DFT results

MnIr3 intermetallic (Cmcm, no. 63), +2% biaxial strain in the (001) plane, other dimensions held
functional: PBEsol
mean distance to the nearest neighbour: 2.641 Å
shortest distance from Ir to its first shell of neighbours: 2.640 Å
longest distance from Ir to its first shell of neighbours: 2.797 Å